{"formula": "InNiTi", "sg": "P63/mmc, no. 194", "xc": "GGA-PBEsol", "V/N [A^3/atom]": 15.3}
{"formula": "Zr4S4Se3Te", "sg": "P3m1, no. 156", "xc": "rev-vdW-DF2", "V/N [A^3/atom]": 24.2}
{"formula": "IrNiTa2P2", "sg": "P21/m, no. 11", "case": "superlattice period 4 + 4", "xc": "r²SCAN", "V/N [A^3/atom]": 13.6}
{"formula": "ZrS2", "sg": "Fm-3m, no. 225", "xc": "r²SCAN", "V/N [A^3/atom]": 20.4}